MnFeF5 (space group C2)
functional: r2SCAN+U
volume: 12.4 Å^3/atom